First-principles data

gas-phase reaction AlCl2(OtBu) → AlCl2 + OtBu
functional: a collision-limit estimate on PBE0-D3(BJ)
remark: not checked against measurements
log10 of an upper bound on the high-pressure rate constant in s⁻¹ (200 °C): -30.4
log10 of an upper bound on the high-pressure rate constant in s⁻¹ (300 °C): -21.6
log10 of an upper bound on the high-pressure rate constant in s⁻¹ (400 °C): -15.5

gas-phase reaction GaCl3(NCMe) → GaCl3 + MeCN, NCMe: acetonitrile
functional: a collision-limit estimate on ωB97M(2)//PBE0-D3(BJ)
remark: not checked against measurements
log10 of an upper bound on the high-pressure rate constant in s⁻¹ (200 °C): 7.6
log10 of an upper bound on the high-pressure rate constant in s⁻¹ (300 °C): 9.3
log10 of an upper bound on the high-pressure rate constant in s⁻¹ (400 °C): 10.5

the gas-phase reaction [GaMe2(NH2)]2 → 2 GaMe2(NH2)
functional: a collision-limit estimate on ωB97M(2)//PBE0-D3(BJ)
remark: not checked against measurements
log10 of an upper bound on the high-pressure rate constant in s⁻¹ (200 °C): 0.2
log10 of an upper bound on the high-pressure rate constant in s⁻¹ (300 °C): 3.7
log10 of an upper bound on the high-pressure rate constant in s⁻¹ (400 °C): 6.2

gas-phase reaction BaMe2 → BaMe + Me
functional: a collision-limit estimate on PBE0-D3(BJ)
remark: not checked against measurements
log10 of an upper bound on the high-pressure rate constant in s⁻¹ (200 °C): -4.9
log10 of an upper bound on the high-pressure rate constant in s⁻¹ (300 °C): -1.2
log10 of an upper bound on the high-pressure rate constant in s⁻¹ (400 °C): 1.4

gas-phase reaction InCl(OH)2 → InCl(OH) + OH
functional: a collision-limit estimate on PBE0-D3(BJ)
remark: not checked against measurements
log10 of an upper bound on the high-pressure rate constant in s⁻¹ (200 °C): -18.0
log10 of an upper bound on the high-pressure rate constant in s⁻¹ (300 °C): -11.7
log10 of an upper bound on the high-pressure rate constant in s⁻¹ (400 °C): -7.3

gas-phase reaction AgCl(SMe2) → AgCl + Me2S
functional: a collision-limit estimate on ωB97M-V//PBE0-D3(BJ)
remark: not checked against measurements
log10 of an upper bound on the high-pressure rate constant in s⁻¹ (200 °C): 4.0
log10 of an upper bound on the high-pressure rate constant in s⁻¹ (300 °C): 6.3
log10 of an upper bound on the high-pressure rate constant in s⁻¹ (400 °C): 7.9

gas-phase reaction Hf(MeCp)(OH)3 → Hf(MeCp)(OH)2 + OH
functional: a collision-limit estimate on CCSD(T)//PBE0-D3(BJ)
remark: not checked against measurements
log10 of an upper bound on the high-pressure rate constant in s⁻¹ (200 °C): -39.3
log10 of an upper bound on the high-pressure rate constant in s⁻¹ (300 °C): -29.4
log10 of an upper bound on the high-pressure rate constant in s⁻¹ (400 °C): -22.4

the gas-phase reaction [Ca(acac)2]2 → 2 Ca(acac)2, acac: acetylacetonato
functional: a collision-limit estimate on ωB97M-V//PBE0-D3(BJ)
remark: not checked against measurements
log10 of an upper bound on the high-pressure rate constant in s⁻¹ (200 °C): 0.2
log10 of an upper bound on the high-pressure rate constant in s⁻¹ (300 °C): 3.5
log10 of an upper bound on the high-pressure rate constant in s⁻¹ (400 °C): 5.9